Computed values

trigonal BaSi₂, Ca on the Ba site (CaBa), 16.7% Ca
functional: optB88-vdW
electronic DOS in a window of about ±0.4 eV centered on the Fermi energy: 0.199 states/eV per atom

orthorhombic IrNb (001) (space group Pmma, no. 51), 14.5 Å film
functional: GGA-PBEsol
⟨dNN⟩: 2.716 Å
film thickness (nucleus to nucleus): 13.68 Å
minimum distance between any two atoms: 2.667 Å

AuLaAs, slab cut parallel to the (11-20) plane, about 9 Å thick (on the ordered crystal's own axes), with Ag for the outermost Au
functional: r²SCAN
E_vac − EF: 3.9 eV

Y3Ir2Pd (space group C2/m), Ni substituting for Pd, 1 in 4
functional: r²SCAN
electronic DOS in a window of about ±0.4 eV centered on the Fermi energy: 0.435 states/eV per atom

monoclinic Al₃Ag₈ (space group C2/m, no. 12), neutral missing Ag atom (VAg) (site 2 of 4), 33-atom cell, Al-rich
functional: r²SCAN
E_form: 0.7 eV

hexagonal In₃Pt₂La₃ (10-10) (space group P-62m, no. 189), 6.7 Å film
functional: optPBE-vdW
E_vac − EF: 3.2 eV

orthorhombic SnBa₃Cl₂ (space group Immm, no. 71)
functional: GGA-PBEsol
B0: 23 GPa

orthorhombic Ga₂Zn₆Ag₃BO₁₂ (space group I222, no. 23)
functional: GAM
remark: doubtful: it includes the strain energy of another functional's geometry
alloy formation enthalpy from the I-42m parent compounds AgZn₂BO₄ and AgZn₂GaO₄: 10.89 meV per atom